formula; space group; functional; heat of formation [eV atom⁻¹]
half-Heusler CoSbV; -; DFT (r2SCAN); -0.18
U2Sb; Pnma; DFT (r2SCAN); -0.36